Task: estimate the LDA (VWN) result for Mg2Al (Pnma) (remark: doubtful: it includes the strain energy of another functional's geometry).
Answer: energy relative to the C2/c structure 12.46 meV/atom

Task: estimate the DFT-r2SCAN result for orthorhombic VZnHgGa (Pmmm, #47).
Answer: lattice constant a 3.865 Å, lattice constant b 3.912 Å, lattice constant c 4.136 Å, density 10.27 g/cm³ and mean distance to the nearest neighbour 2.750 Å

Task: estimate the DFT-r2SCAN result for tetragonal HfV2WO10 (P4, #75) (under 10 GPa) (remark: doubtful).
Answer: hole mass (harmonic mean over directions) 0.568 m_e

Task: estimate the r2SCAN+rVV10 result for monoclinic GeClBr (C2/m, #12) (under 6 GPa).
Answer: lattice constant a 11.16 Å, lattice constant b 3.735 Å, lattice constant c 6.820 Å, density 4.472 g/cm³, mean distance to the nearest neighbour 2.521 Å and shortest distance from Ge to its first shell of neighbours 2.445 Å

Q: What does DFT-r2SCAN give for C15 TaCo2 (Fd-3m, #227)?
A: The elastic constant C44 is 121.2 GPa, the largest spin moment on one atom is 1.461 μB, the Poisson's ratio (Hill average) is 0.308, the longitudinal speed of sound in a polycrystal is 5.317 km/s, the transverse speed of sound in a polycrystal is 2.800 km/s and the elastic Debye temperature is 398.0 K.

Task: estimate the DFT-HSE06 result for hexagonal ZrNi2Sb (P63/mmc, #194).
Answer: formation energy -0.7 eV per atom

Task: estimate the DFT-r2SCAN result for rhombohedral LaPdCuCd (R3m, #160) (using the LaPdCuZn cell parameters).
Answer: mean distance to the nearest neighbour 2.703 Å and mean distance from the Cd site to its 6 nearest neighbours 2.614 Å

Task: estimate the PET-OMat-S (machine-learned potential) result for tetragonal AgMnZnAsTe4 (I-4, #82).
Answer: bulk modulus 39 GPa

Q: What does DFT-PBEsol give for HfSeH2 (R3m)?
A: The lowest optical phonon at the zone centre (negative if imaginary) is 168.7 cm⁻¹.

Task: estimate the DFT-HSE06 result for orthorhombic CuCd2GaTe4 (Pmn21, #31).
Answer: computed smallest direct gap 1.343 eV and median energy of the optical transitions 4.820 eV

Task: estimate the DFT-r2SCAN result for tetragonal LuSb2O4Cl (P4/mmm, #123).
Answer: elastic constant C13 35.12 GPa, elastic constant C33 101.5 GPa, elastic constant C44 28.57 GPa, Poisson's ratio (Hill average) 0.267, longitudinal speed of sound in a polycrystal 4.666 km/s and transverse speed of sound in a polycrystal 2.632 km/s

Task: estimate the WC result for Pt2Pb5 (R-3m).
Answer: computed band gap 0.0 eV

Task: estimate the DFT-PBEsol result for triclinic Co2FePtNi4Pd4 (P1, #1).
Answer: net magnetic moment 0.9 μB per atom

Q: What does SCAN give for trigonal Mo2CoNi2Si4 (P3m1, #156)?
A: The density of states within about 0.2 eV of the Fermi level is 0.425 states/eV per atom.

Q: What does HSE06+D3(BJ) give for tetragonal ZnSeO4 (I41/a, #88) (under uniaxial strain of +1.5% in the [100] direction, other dimensions fixed)?
A: The computed band gap is 4.1 eV.

Task: estimate the MEAM (force field) result for orthorhombic MnFe14Co (Cmmm, #65).
Answer: bulk modulus 177 GPa

Task: estimate the OFR2 result for OsRhPtNi (Pmmm) (on the lattice of FeRhPtNi).
Answer: density of states within about 0.2 eV of the Fermi level 1.406 states/eV per atom, mean Fermi velocity 3.137 10⁵ m/s and largest spin moment on one atom 0.001 μB

Q: What does DFT-r2SCAN give for Ba2IrO4 (I4/mmm) (-1% biaxial strain in the (001) plane)?
A: The density of states within about 0.2 eV of the Fermi level is 0.484 states/eV per atom, the energy relative to the unstrained cell is 3.075 meV/atom and the mean in-plane stress, positive in tension is -3.359 GPa.

Task: estimate the DFT-r2SCAN result for tetragonal Cu4IrNiAl6 (P4mm, #99).
Answer: formation energy -0.4 eV per atom

Q: What does DFT-PBEsol give for Ni3CuAl2 (P3m1) (+2.4% biaxial strain in the (11-20) plane, other dimensions held)?
A: The density of states within about 0.2 eV of the Fermi level is 0.767 states/eV per atom, the energy relative to the unstrained cell is 15.28 meV/atom and the mean in-plane stress, positive in tension is 8.177 GPa.

Task: estimate the DFT-PBEsol result for ZrTi2Si3 (I4/mmm) (on the lattice of ZrPd2Si3).
Answer: computed band gap 0.0 eV

Experiment gives ZrC (Fm-3m) a shear modulus of 162 GPa (298 K), a Young's modulus of 400 GPa (B1), a C11 of 472 GPa (rock salt, single crystal) and a C12 of 98.7 GPa (cubic, single crystal, 298 K).
Task: estimate the DFT (LDA) result for rock salt ZrC (Fm-3m, #225).
Answer: density of states within about 0.2 eV of the Fermi level 0.152 states/eV per atom, mean Fermi velocity 5.570 10⁵ m/s, shear modulus (Hill average) 175.9 GPa, Young's modulus (Hill average) 426.5 GPa, elastic constant C11 521.8 GPa and elastic constant C12 109.2 GPa

Q: What does MS2 give for rhombohedral ScAl2GeNO (R-3m, #166)?
A: The density of states within about 0.4 eV of the Fermi level is 0.459 states/eV per atom.

Q: What does M08-HX give for trigonal NaLi2LaBi2 (P-3m1, #164)?
A: The computed band gap is 2.7 eV.

Task: estimate the r2SCAN+rVV10 result for monoclinic HfSnPt2Te8 (P2/m, #10).
Answer: density 8.143 g/cm³, mean distance to the nearest neighbour 2.755 Å, lattice constant a 6.961 Å, lattice constant b 4.050 Å, lattice constant c 12.36 Å and β of the conventional cell 90.70 °

Q: What does PET-OMat-S (machine-learned potential) give for trigonal CoRhAs2 (P-3m1, #164) (remark: without LO-TO splitting)?
A: The highest zone-center phonon frequency is 266 cm⁻¹.

Task: estimate the PBEsol+D3 result for rhombohedral LaAlS3 (R-3c, #167).
Answer: volume 20 Å³ per atom

Q: What does DFT-PBEsol give for MgHgZn2Se2S2 (Cm)?
A: The elastic Debye temperature is 235.6 K.

Task: estimate the mBEEF result for hexagonal HfNi7 (P-6m2, #187).
Answer: density of states within about 0.2 eV of the Fermi level 0.943 states/eV per atom, spin polarisation near the Fermi level -65.03 % and largest spin moment on one atom 0.785 μB

Q: What does DFT-r2SCAN give for tetragonal Ti2RuPt3Si4 (P-4m2, #115) (under 15 GPa)?
A: The volume is 14 Å³ per atom.

Task: estimate the vdW-DF3-opt1 result for monoclinic C4H2N4S4 (C2/c, #15) (under 4.5 GPa).
Answer: computed band gap 2.9 eV

Task: estimate the r2SCAN-L result for tetragonal Mg2HgZn2Te5 (I-4m2, #119).
Answer: mean electron effective mass 0.14 electron masses